First-principles data

According to SCAN, a neutral interstitial Li atom in orthorhombic GaAlS3 in Pnma, #62 (supercell size: 40 atoms, reference: pure elements) (remark: doubtful: it includes the strain energy of another functional's geometry) has a formation energy of -0.3 eV.